Simulation summary

Q: What does HSE06 give for Al₆Cu₂NiPt [P3m1, No. 156] (+1% biaxial strain parallel to (0001))?
A: The density of electronic states g(E) within roughly 0.2 eV on either side of the Fermi level is 0.154 states/eV per atom.